At the r2SCAN+rVV10 level, hexagonal In2CaAs2 (space group P6_3/mmc) shows an electron density of states mass of 0.077 m_e, an effective density of conduction states at 300 K of 5.4e+17 per cm³, a distance to the next conduction band of 0.95 eV, a hole mass of 0.14 m_e, a hole density of states mass of 0.29 m_e and an effective density of valence states at 300 K of 3.9e+18 per cm³.